Calculated properties

r2SCAN meta-GGA run on Ti7N8 in Fm-3m, (100) surface, slab: large finished: E_ad of H using r²SCAN = -0.78 eV
r2SCAN+rVV10 run on Ga3AsS3 in Cmc21 finished: total magnetic moment per atom = 0.00 Bohr magnetons per atom
r2SCAN meta-GGA run on LuGa3 in P63/mmc, (20-21) surface finished: surface energy per unit area = 1.02 J m⁻²
r2SCAN meta-GGA run on Ti7C6N in Immm finished: crystallographic density D_x = 4.98 g cm⁻³, energy relative to competing phases = 2 meV/atom, cohesive energy of the solid = 7.09 eV per atom, DOS at the Fermi level = 0.14 per eV per atom
r2SCAN meta-GGA run on Be7H12F2 in P32 finished: total magnetic moment per atom = 0.00 Bohr magnetons per atom
r2SCAN with the RPA's correction run on SrHfN2 in P4/nmm, neutral N vacancy (V_{N}) finished: RPA-corrected nitrogen vacancy formation energy = 3.80 eV
r2SCAN+U run on Li2SnV2O6 in Pnma finished: shear modulus G = 77 GPa, elastic modulus = 191 GPa
r2SCAN meta-GGA run on Ac2CoO4 in I4/mmm finished: total magnetic moment per atom = 0.00 Bohr magnetons per atom
r2SCAN meta-GGA run on RbHf4Ta2N9(001) surface in P-1 finished: ionization energy = 3.21 eV
r2SCAN+rVV10 run on BaCrP in P4/nmm finished: volume per atom = 27.9 A^3/atom
r2SCAN meta-GGA run on BeCN2 in Pmma, neutral Be vacancy (V_{Be}), Be-rich finished: ΔE_f = 2.93 eV
HSE06+D3 run on rock-salt calcium sulfide finished: total magnetic moment per atom = 0.00 Bohr magnetons per atom
a learned potential, on slabs that it relaxed and DFT didn't run on ZnFe2O4 (zinc ferrite) in P21/m finished: average surface energy of the equilibrium crystal shape from slabs relaxed with a machine-learned potential rather than DFT = 0.94 J m⁻², area fraction of the dominant facet family in the Wulff shape (MLIP-relaxed slabs, no DFT relaxation) = 29 %, flatness of the Wulff construction from slabs optimized with a machine-learned interatomic potential and not with DFT = 1.43, elongation of the equilibrium crystal shape from slabs relaxed with a machine-learned potential rather than DFT = 1.33, ECS sphericity from MLFF-relaxed slabs without DFT relaxation = 0.87
r2SCAN+rVV10 run on Bi2Zn2Sb4Te4Se3S4 in P-3m1 finished: shear modulus G = 20 GPa, elastic modulus = 50 GPa
r2SCAN meta-GGA run on Rh16Ge15B in Pm finished: crystallographic density D_x = 9.53 g cm⁻³, energy relative to competing phases = 44 meV/atom, cohesive energy of the solid = 5.24 eV per atom, DOS at the Fermi level = 0.42 per eV per atom
r2SCAN meta-GGA run on PbSb2O6-type CaSb2O6 in P-31m, (11-22) surface finished: surface energy per unit area = 1.17 J m⁻²
r2SCAN+rVV10 run on Ca3AuN in Pm-3m finished: surface energy γ of the lowest-energy face in its most stable termination = 0.74 J m⁻², Φ (lowest-energy face, lowest-energy termination) = 2.85 eV
r2SCAN+rVV10 run on La4Zn2O in I4/mmm finished: crystallographic density D_x = 6.27 g cm⁻³, energy relative to competing phases = 43 meV/atom, cohesive energy of the solid = 4.35 eV per atom, DOS at the Fermi level = 0.42 per eV per atom
HSE06 hybrid DFT run on La4W6O23F in Pc finished: theoretical band gap with SOC = 2.13 eV, crystallographic density D_x = 6.51 g cm⁻³, energy relative to competing phases = 29 meV/atom
r2SCAN meta-GGA run on Pd7Al13 in P3m1 finished: total magnetic moment per atom = 0.00 Bohr magnetons per atom
RPBE run on YNi4Ge(010) surface in Cmmm finished: non-dissociative N2 adsorption energy with the RPBE functional = -0.19 eV
r2SCAN meta-GGA run on Er2MnN3 in Immm, neutral Mn vacancy, Mn-rich finished: ΔE_f = 4.84 eV
r2SCAN+rVV10 run on Ba4SiN4(100) surface in P-43n (remark: may be polar) finished: surface energy per unit area = 0.69 J m⁻²
r2SCAN meta-GGA run on Sr7Pt7ScGaF48 in P1 finished: shear modulus G = 10 GPa, elastic modulus = 27 GPa